DFT results

crystal  symmetry  case  method  remark  result
CaC2-type strontium acetylide  -  -0.5% biaxial strain in the (100) plane  DFT (r2SCAN)  -  calculated smallest direct gap 2.790 eV
CoIrGe₂  Pmn2₁, No. 31  -2% uniaxial strain along [010]  DFT (r2SCAN)  without LO-TO splitting  highest zone-center phonon frequency 287 cm⁻¹